Computed values

GaN (gallium nitride), As–vacancy complex (As_N–V_Ga), charge -2, spin 1/2, about Cs symmetry, nucleus: Ga with 4 N at 1.87 to 1.97 Å, 3.38 Å from the atom with the most spin, mean of 2 alike | PBEsol on HSE06 geometries | ⁶⁹Ga quadrupolar coupling constant C_Q -23.8 MHz | net spin within the atom's Voronoi cell 0.000 electrons